DFT results

- gas-phase dissociative ionization e⁻ + NbMe2 → NbMe⁺ + CH3 + 2 e⁻: ωB97M-V//ωB97X-D3(BJ) (remark: not checked against measurements) thermochemical threshold at 0 K 9.42 eV